Relaxed structures from a DFT study of these cases:
- C on N's site with added H near the interface of pseudomorphic Al0.25Ga0.75N on GaN(0001)
- C on N's site near the interface of pseudomorphic Al0.25Ga0.75N on GaN(0001)

They can include metastable forms and reference structures, such as a clean host or a free molecule. Learned potentials proposed many of the starting structures, and made any amorphous part.

A periodic cell (Al20CGa140HN159, charge +1, net moment 1 μB), relaxed in HSE06:
321
Lattice="12.7344 0 0 0 11.0283 0 0 0 25.7721" pbc="T T T"
N 0.001 1.837 0.716
N 3.185 1.834 0.672
N 6.369 1.837 0.715
N 9.552 1.835 0.671
N 1.591 4.59 0.717
N 4.778 4.59 0.716
N 7.958 4.59 0.714
N 11.145 4.59 0.714
N 0.001 7.347 0.674
N 3.184 7.349 0.718
N 6.367 7.348 0.67
N 9.551 7.351 0.715
N 1.595 10.105 0.718
N 4.775 10.105 0.719
N 7.962 10.105 0.716
N 11.141 10.105 0.718
Ga 1.598 0.919 1.341
Ga 4.772 0.919 1.341
Ga 7.965 0.919 1.34
Ga 11.138 0.919 1.341
Ga 3.184 3.667 1.341
Ga 9.551 3.667 1.339
Ga 1.587 6.432 1.343
Ga 4.782 6.432 1.341
Ga 7.954 6.433 1.339
Ga 11.147 6.432 1.34
Ga 0 9.181 1.341
Ga 6.368 9.181 1.341
Ga 0 3.673 1.354
Ga 6.368 3.673 1.353
Ga 3.185 9.187 1.354
Ga 9.551 9.187 1.353
N 1.592 0.92 3.297
N 4.772 0.92 3.296
N 7.959 0.92 3.295
N 11.139 0.921 3.296
N 3.182 3.674 3.296
N 6.365 3.676 3.303
N 9.549 3.674 3.294
N 12.733 3.676 3.304
N 1.589 6.434 3.297
N 4.776 6.434 3.296
N 7.955 6.435 3.294
N 11.143 6.434 3.295
N -0.001 9.189 3.296
N 3.182 9.191 3.304
N 6.366 9.188 3.296
N 9.549 9.191 3.303
Ga 3.182 1.838 3.935
Ga 6.366 1.838 3.93
Ga 9.549 1.839 3.933
Ga 12.733 1.837 3.931
Ga 1.591 4.596 3.931
Ga 4.773 4.596 3.931
Ga 7.958 4.596 3.929
Ga 11.14 4.596 3.93
Ga 3.183 7.352 3.931
Ga 6.366 7.353 3.934
Ga 9.549 7.352 3.929
Ga 12.732 7.353 3.933
Ga 1.59 10.111 3.931
Ga 4.775 10.11 3.931
Ga 7.956 10.11 3.93
Ga 11.142 10.11 3.93
N 3.18 1.842 5.891
N 6.363 1.841 5.887
N 9.547 1.842 5.888
N 12.731 1.841 5.889
N 1.589 4.599 5.889
N 4.772 4.599 5.888
N 7.955 4.6 5.885
N 11.139 4.6 5.886
N 3.181 7.357 5.887
N 6.364 7.357 5.889
N 9.547 7.356 5.885
N 12.731 7.357 5.888
N 1.589 10.114 5.889
N 4.773 10.114 5.888
N 7.955 10.113 5.886
N 11.14 10.113 5.887
Ga 1.588 0.923 6.521
Ga 4.772 0.923 6.521
Ga 7.954 0.922 6.518
Ga 11.139 0.923 6.518
Ga 3.181 3.681 6.519
Ga 6.364 3.68 6.518
Ga 9.546 3.681 6.516
Ga 12.73 3.681 6.517
Ga 1.589 6.439 6.516
Ga 4.772 6.438 6.519
Ga 7.956 6.437 6.518
Ga 11.138 6.439 6.516
Ga 3.181 9.195 6.52
Ga 6.364 9.195 6.519
Ga 9.546 9.194 6.517
Ga 12.731 9.195 6.518
N 1.586 0.927 8.482
N 4.769 0.926 8.481
N 7.951 0.925 8.475
N 11.136 0.926 8.478
N 3.179 3.683 8.478
N 6.362 3.683 8.478
N 9.543 3.684 8.472
N 12.727 3.685 8.479
N 1.587 6.445 8.474
N 4.77 6.442 8.477
N 7.953 6.44 8.476
N 11.137 6.444 8.473
N 3.179 9.199 8.482
N 6.362 9.198 8.478
N 9.544 9.198 8.477
N 12.731 9.199 8.476
Ga 3.179 1.847 9.105
Ga 6.362 1.845 9.107
Ga 9.541 1.847 9.099
Ga 12.727 1.846 9.104
Ga 1.587 4.608 9.097
Ga 4.772 4.605 9.104
Ga 7.954 4.604 9.107
Ga 11.131 4.607 9.099
Ga 3.18 7.36 9.107
Ga 6.363 7.36 9.105
Ga 9.544 7.359 9.106
Ga 12.728 7.361 9.103
Ga 1.586 10.117 9.108
Ga 4.773 10.117 9.109
Ga 7.953 10.117 9.108
Ga 11.137 10.114 9.103
N 6.359 1.845 11.07
N 12.724 1.849 11.073
N 3.176 1.851 11.075
N 9.537 1.851 11.055
N 1.587 4.617 11.056
N 4.771 4.609 11.064
N 7.952 4.606 11.067
N 11.124 4.614 11.058
N 3.179 7.363 11.07
N 6.363 7.364 11.063
N 9.541 7.361 11.066
N 12.727 7.366 11.061
N 1.585 10.121 11.075
N 4.773 10.12 11.073
N 7.951 10.121 11.069
N 11.138 10.115 11.063
Ga 1.583 0.929 11.687
Ga 4.771 0.928 11.695
Ga 7.953 0.928 11.7
Ga 11.118 0.924 11.676
Ga 3.176 3.701 11.679
Ga 6.361 3.686 11.689
Ga 9.541 3.685 11.696
Ga 12.722 3.706 11.66
Ga 4.775 6.447 11.697
Ga 7.951 6.443 11.7
Ga 11.134 6.45 11.695
Ga 1.582 6.452 11.695
Ga 3.181 9.2 11.694
Ga 6.365 9.197 11.704
Ga 9.543 9.199 11.689
Ga 12.726 9.198 11.701
N 11.083 0.937 13.64
N 3.17 3.68 13.649
N 6.358 3.682 13.643
N 12.715 3.719 13.607
N 3.179 9.203 13.65
N 9.546 9.202 13.642
N 4.733 0.948 13.676
N 7.979 0.944 13.665
N 1.597 0.958 13.685
N 9.541 3.65 13.663
N 1.553 6.472 13.661
N 4.804 6.463 13.662
N 7.924 6.458 13.665
N 11.163 6.473 13.659
N 6.364 9.165 13.669
N 12.732 9.172 13.67
Al 3.173 1.886 14.182
Ga 12.674 1.881 14.166
Ga 6.367 1.849 14.284
Al 9.536 1.848 14.261
Ga 1.569 4.622 14.262
Ga 4.777 4.611 14.272
Ga 7.949 4.603 14.279
Ga 11.121 4.622 14.267
Ga 3.182 7.357 14.271
Al 6.367 7.36 14.266
Ga 9.54 7.367 14.278
Al 12.724 7.366 14.264
Ga 1.59 10.115 14.278
Ga 4.774 10.111 14.289
Ga 7.957 10.117 14.281
Ga 11.135 10.116 14.274
N 12.586 2.026 16.136
C 3.171 1.794 16.246
N 9.568 1.841 16.161
H 0.862 1.913 16.229
N 6.404 1.867 16.241
N 1.528 4.605 16.227
N 4.806 4.575 16.233
N 7.918 4.577 16.238
N 11.123 4.629 16.229
N 3.196 7.343 16.233
N 6.375 7.344 16.163
N 12.72 7.35 16.164
N 9.538 7.405 16.237
N 1.637 9.981 16.248
N 7.998 10.096 16.241
N 11.125 10.098 16.24
N 4.766 10.056 16.25
Ga 7.989 0.921 16.849
Ga 3.16 3.737 16.824
Al 6.367 3.667 16.841
Ga 9.535 3.673 16.844
Al 12.67 3.795 16.848
Ga 4.803 6.425 16.846
Ga 7.954 6.433 16.846
Ga 1.575 6.455 16.846
Ga 11.123 6.465 16.849
Al 3.234 9.105 16.848
Al 9.55 9.197 16.843
Ga 4.844 0.892 16.861
Ga 11.118 0.908 16.855
Ga 6.392 9.165 16.851
Ga 12.715 9.153 16.866
Ga 1.932 0.601 17.071
N 6.37 3.663 18.733
N 12.73 3.67 18.725
N 3.189 9.173 18.74
N 9.559 9.187 18.735
N 4.766 0.915 18.828
N 8.006 0.929 18.805
N 11.124 0.931 18.797
N 3.179 3.617 18.788
N 9.552 3.63 18.8
N 1.56 6.442 18.803
N 4.814 6.437 18.802
N 7.932 6.443 18.802
N 11.172 6.445 18.805
N -0.001 9.135 18.817
N 6.378 9.139 18.807
N 1.634 0.879 18.899
Al 3.215 1.828 19.44
Ga 6.388 1.836 19.423
Al 9.557 1.833 19.413
Ga 12.73 1.843 19.418
Ga 1.579 4.583 19.413
Ga 4.794 4.578 19.41
Ga 7.954 4.584 19.413
Ga 11.138 4.588 19.42
Ga 3.192 7.335 19.422
Al 6.375 7.34 19.414
Al 12.729 7.333 19.421
Ga 9.55 7.356 19.417
Ga 4.784 10.082 19.428
Ga 7.973 10.097 19.417
Ga 11.138 10.095 19.424
Ga 1.596 10.029 19.488
N 3.194 1.83 21.314
N 9.56 1.829 21.297
N 0.002 7.34 21.305
N 6.37 7.341 21.3
N 0.008 1.867 21.365
N 6.377 1.866 21.374
N 1.564 4.564 21.363
N 4.809 4.563 21.362
N 7.93 4.567 21.367
N 11.178 4.567 21.369
N 3.188 7.376 21.372
N 9.554 7.382 21.37
N 1.628 10.065 21.411
N 4.746 10.076 21.378
N 7.996 10.082 21.37
N 11.116 10.083 21.373
Ga 1.605 0.914 21.985
Ga 4.78 0.911 21.986
Ga 7.976 0.914 21.981
Ga 11.14 0.916 21.983
Al 0.003 3.668 21.98
Ga 3.188 3.661 21.986
Al 6.372 3.667 21.979
Ga 9.552 3.658 21.979
Ga 1.587 6.427 21.982
Ga 4.789 6.425 21.98
Ga 7.955 6.428 21.979
Ga 11.15 6.428 21.982
Al 3.196 9.171 22
Ga 6.375 9.169 21.982
Al 9.553 9.182 21.982
Ga 12.728 9.163 21.999
N 1.629 0.932 23.934
N 4.745 0.931 23.935
N 7.998 0.932 23.932
N 11.113 0.933 23.932
N 3.186 3.631 23.933
N 9.553 3.63 23.93
N 0.003 3.669 23.868
N 6.369 3.67 23.868
N 1.56 6.445 23.933
N 4.812 6.444 23.931
N 7.927 6.446 23.93
N 11.178 6.445 23.932
N -0.001 9.142 23.943
N 6.371 9.143 23.933
N 3.189 9.179 23.882
N 9.554 9.184 23.87
Ga 0.003 1.837 24.54
Al 3.187 1.831 24.548
Ga 6.372 1.837 24.538
Al 9.554 1.832 24.547
Ga 1.589 4.585 24.541
Ga 4.783 4.585 24.54
Ga 7.957 4.586 24.537
Ga 11.149 4.585 24.538
Ga 3.187 7.346 24.543
Al 6.37 7.345 24.547
Ga 9.552 7.351 24.538
Ga 1.599 10.098 24.542
Ga 4.777 10.099 24.543
Ga 7.967 10.1 24.539
Ga 11.138 10.101 24.543
Al 0.001 7.343 24.551

A periodic cell (Al20CGa140HN159), relaxed in HSE06:
321
Lattice="12.7344 0 0 0 11.0283 0 0 0 25.7721" pbc="T T T"
N 3.18 1.839 0.669
N 6.364 1.841 0.714
N 9.547 1.839 0.669
N 12.731 1.841 0.715
N 1.587 4.595 0.715
N 4.774 4.595 0.713
N 7.954 4.596 0.714
N 11.141 4.595 0.715
N 3.18 7.356 0.716
N 6.365 7.354 0.669
N 9.547 7.356 0.713
N 12.73 7.353 0.672
N 1.59 10.109 0.714
N 4.771 10.11 0.714
N 7.958 10.11 0.712
N 11.137 10.109 0.715
Ga 1.593 0.923 1.336
Ga 4.767 0.923 1.337
Ga 7.96 0.923 1.336
Ga 11.134 0.923 1.337
Ga 3.181 3.672 1.336
Ga 6.364 3.677 1.349
Ga 9.547 3.672 1.337
Ga 12.731 3.677 1.349
Ga 1.584 6.437 1.337
Ga 4.778 6.437 1.336
Ga 7.951 6.437 1.336
Ga 11.143 6.437 1.338
Ga 3.18 9.192 1.35
Ga 6.364 9.186 1.336
Ga 9.547 9.191 1.349
Ga 12.731 9.186 1.337
N 1.593 0.92 3.293
N 4.772 0.92 3.293
N 7.96 0.92 3.293
N 11.139 0.92 3.293
N -0.001 3.676 3.302
N 3.183 3.674 3.293
N 6.367 3.676 3.301
N 9.55 3.674 3.293
N 1.589 6.434 3.294
N 4.777 6.434 3.293
N 7.957 6.434 3.293
N 11.143 6.434 3.294
N 3.183 9.19 3.302
N 6.366 9.188 3.293
N 9.55 9.19 3.301
N 12.733 9.188 3.294
Ga -0.001 1.837 3.929
Ga 3.183 1.838 3.932
Ga 6.367 1.837 3.929
Ga 9.55 1.838 3.932
Ga 1.592 4.595 3.929
Ga 4.774 4.595 3.928
Ga 7.96 4.596 3.929
Ga 11.141 4.595 3.93
Ga -0.001 7.352 3.933
Ga 3.183 7.35 3.928
Ga 6.367 7.352 3.932
Ga 9.55 7.351 3.93
Ga 1.59 10.11 3.929
Ga 4.776 10.109 3.929
Ga 7.958 10.109 3.929
Ga 11.142 10.109 3.929
N 0.001 1.836 5.885
N 3.185 1.836 5.887
N 6.37 1.836 5.885
N 9.553 1.837 5.887
N 1.593 4.594 5.886
N 4.777 4.594 5.885
N 7.962 4.594 5.885
N 11.143 4.594 5.886
N 3.185 7.349 5.884
N 6.369 7.35 5.886
N 0.001 7.35 5.887
N 9.553 7.35 5.886
N 1.592 10.108 5.885
N 4.778 10.107 5.885
N 7.961 10.107 5.885
N 11.144 10.108 5.885
Ga 1.593 0.917 6.52
Ga 4.778 0.917 6.519
Ga 7.962 0.917 6.519
Ga 11.144 0.917 6.521
Ga 0.001 3.675 6.52
Ga 3.185 3.675 6.52
Ga 6.37 3.676 6.518
Ga 9.553 3.675 6.522
Ga 1.593 6.432 6.521
Ga 4.777 6.432 6.519
Ga 7.961 6.431 6.521
Ga 11.144 6.431 6.523
Ga 0 9.188 6.52
Ga 3.185 9.187 6.517
Ga 6.37 9.188 6.519
Ga 9.553 9.188 6.522
N 1.595 0.915 8.476
N 4.781 0.915 8.475
N 7.966 0.915 8.473
N 11.146 0.915 8.476
N 0.003 3.674 8.477
N 3.187 3.674 8.476
N 6.373 3.676 8.474
N 9.555 3.674 8.478
N 1.594 6.431 8.476
N 4.779 6.432 8.474
N 7.963 6.43 8.477
N 11.145 6.429 8.479
N 0.001 9.186 8.475
N 3.186 9.185 8.474
N 6.373 9.186 8.473
N 9.555 9.187 8.48
Ga 0.002 1.835 9.11
Ga 3.188 1.835 9.105
Ga 6.376 1.836 9.103
Ga 9.556 1.835 9.111
Ga 1.594 4.594 9.11
Ga 4.781 4.595 9.107
Ga 7.965 4.593 9.114
Ga 11.146 4.592 9.116
Ga 0.003 7.349 9.112
Ga 3.187 7.347 9.113
Ga 6.372 7.348 9.11
Ga 9.555 7.348 9.115
Ga 1.593 10.104 9.107
Ga 4.78 10.101 9.103
Ga 7.962 10.107 9.112
Ga 11.147 10.107 9.114
N 0.003 1.833 11.066
N 3.193 1.832 11.062
N 6.383 1.837 11.057
N 9.559 1.835 11.065
N 1.597 4.594 11.066
N 4.784 4.597 11.061
N 7.969 4.593 11.071
N 11.148 4.591 11.074
N 0.004 7.348 11.067
N 3.188 7.344 11.07
N 6.373 7.346 11.064
N 9.556 7.346 11.072
N 1.593 10.1 11.062
N 4.784 10.095 11.057
N 7.962 10.107 11.069
N 11.15 10.107 11.071
Ga 1.593 0.909 11.688
Ga 4.797 0.906 11.668
Ga 7.971 0.917 11.705
Ga 11.147 0.916 11.71
Ga 0.008 3.671 11.702
Ga 3.192 3.679 11.688
Ga 6.373 3.675 11.694
Ga 9.558 3.67 11.71
Ga 1.594 6.431 11.71
Ga 4.783 6.431 11.709
Ga 7.963 6.43 11.71
Ga 11.149 6.429 11.711
Ga 0.004 9.183 11.71
Ga 3.186 9.185 11.694
Ga 6.374 9.181 11.705
Ga 9.556 9.186 11.698
N 1.631 0.923 13.642
N 4.795 0.908 13.621
N 3.199 3.639 13.643
N 6.372 3.675 13.644
N 3.185 9.187 13.644
N 9.554 9.185 13.646
N 8.002 0.933 13.665
N 11.121 0.931 13.671
N 9.558 3.638 13.671
N 0.013 3.668 13.654
N 1.567 6.446 13.671
N 4.809 6.448 13.67
N 7.933 6.446 13.671
N 11.176 6.444 13.672
N 6.375 9.148 13.665
N 0.003 9.151 13.671
Al 3.243 1.803 14.142
Ga 0.01 1.826 14.292
Ga 6.384 1.839 14.277
Al 9.559 1.835 14.274
Ga 1.606 4.592 14.292
Ga 4.781 4.592 14.293
Ga 7.964 4.591 14.287
Ga 11.154 4.587 14.291
Al 0.002 7.347 14.275
Al 6.373 7.349 14.273
Ga 9.555 7.35 14.288
Ga 3.187 7.352 14.289
Ga 1.595 10.105 14.293
Ga 4.782 10.094 14.277
Ga 7.965 10.106 14.284
Ga 11.143 10.103 14.29
H 2.269 2.37 15.642
N 9.54 1.839 16.168
C 3.096 1.888 16.173
N 6.359 1.88 16.234
N 7.932 4.58 16.244
N 11.176 4.571 16.248
N 12.722 7.345 16.169
N 3.183 7.391 16.246
N 6.372 7.367 16.168
N 9.549 7.386 16.245
N 4.736 10.097 16.235
N 7.984 10.097 16.241
N 11.102 10.089 16.246
N 12.721 1.858 16.256
N 1.567 4.593 16.257
N 4.825 4.615 16.251
N 1.596 10.058 16.252
Ga 4.749 0.936 16.811
Ga 7.956 0.927 16.846
Al 6.367 3.686 16.843
Ga 9.55 3.667 16.849
Ga 7.949 6.441 16.849
Al 3.173 9.191 16.845
Ga 6.362 9.193 16.846
Al 9.542 9.19 16.845
Ga 1.558 0.858 16.925
Ga 11.12 0.922 16.851
Al 0.006 3.671 16.853
Ga 3.221 3.735 16.925
Ga 1.577 6.446 16.852
Ga 11.144 6.43 16.85
Ga 4.79 6.461 16.853
Ga 12.713 9.165 16.854
N 6.359 3.684 18.738
N 12.731 3.677 18.747
N 3.172 9.196 18.739
N 9.539 9.193 18.738
N 7.977 0.944 18.803
N 11.094 0.939 18.811
N 4.721 0.951 18.78
N 9.544 3.641 18.807
N 1.551 6.461 18.812
N 4.804 6.465 18.812
N 7.918 6.457 18.807
N 11.166 6.451 18.809
N 6.356 9.164 18.804
N 12.719 9.15 18.813
N 1.593 0.923 18.864
N 3.182 3.672 18.864
Al 3.166 1.848 19.408
Al 9.537 1.841 19.411
Ga 12.711 1.849 19.431
Ga 6.349 1.851 19.402
Ga 1.571 4.606 19.431
Ga 4.789 4.611 19.435
Ga 7.947 4.595 19.411
Ga 11.142 4.592 19.414
Ga 3.178 7.366 19.415
Al 6.362 7.364 19.412
Ga 9.543 7.363 19.411
Al 12.723 7.353 19.416
Ga 1.583 10.091 19.436
Ga 4.755 10.118 19.403
Ga 7.956 10.112 19.41
Ga 11.124 10.108 19.415
N 3.175 1.842 21.302
N 9.54 1.841 21.301
N 6.362 7.359 21.301
N 12.726 7.354 21.305
N 6.356 1.879 21.364
N 12.72 1.88 21.385
N 1.548 4.583 21.385
N 4.807 4.586 21.386
N 7.92 4.58 21.37
N 11.167 4.579 21.372
N 3.178 7.393 21.374
N 9.544 7.393 21.37
N 1.615 10.086 21.387
N 4.734 10.098 21.364
N 7.984 10.095 21.368
N 11.101 10.094 21.373
Ga 1.591 0.926 21.974
Ga 4.758 0.928 21.973
Ga 7.955 0.928 21.971
Ga 11.123 0.925 21.979
Ga 3.177 3.672 21.974
Al 6.363 3.679 21.978
Ga 9.543 3.67 21.974
Al 12.724 3.681 21.984
Ga 1.577 6.444 21.981
Ga 4.779 6.446 21.98
Ga 7.945 6.441 21.973
Ga 11.142 6.44 21.976
Al 3.179 9.193 21.979
Ga 6.359 9.189 21.971
Al 9.542 9.193 21.975
Ga 12.723 9.182 21.981
N 1.62 0.941 23.932
N 4.736 0.942 23.93
N 7.986 0.942 23.928
N 11.1 0.94 23.934
N 3.179 3.639 23.932
N 9.545 3.639 23.931
N 6.364 3.677 23.87
N 12.728 3.679 23.875
N 1.553 6.457 23.936
N 4.805 6.457 23.935
N 7.919 6.455 23.93
N 11.171 6.455 23.932
N 3.18 9.193 23.872
N 6.361 9.154 23.929
N 9.544 9.192 23.868
N 12.727 9.152 23.936
Al 3.178 1.841 24.542
Ga 6.362 1.845 24.533
Al 9.544 1.84 24.542
Ga 12.728 1.845 24.534
Ga 1.583 4.595 24.534
Ga 4.775 4.595 24.532
Ga 7.95 4.595 24.533
Ga 11.14 4.595 24.535
Ga 3.179 7.361 24.536
Al 6.363 7.356 24.542
Ga 9.545 7.36 24.533
Al 12.728 7.354 24.545
Ga 1.591 10.109 24.533
Ga 4.767 10.11 24.534
Ga 7.957 10.11 24.531
Ga 11.131 10.108 24.535
